DFT results

We ran DFT-HSE06 on Mg on B's site next to N on B's site in h-BN (space group P63/mmc) (at the measured lattice, charge +2, spin 1/2, about C1 symmetry, nucleus: B with 3 N at 1.43 to 1.44 Å, 1.43 Å from the atom with the most spin) (remark: in a test radical the isotropic part was over 25% off the all-electron value) and found that its isotropic hyperfine parameter a for ¹¹B is -19.5 MHz and its ¹¹B anisotropic hyperfine constant b (A∥ = a + 2b) is 3.99 MHz.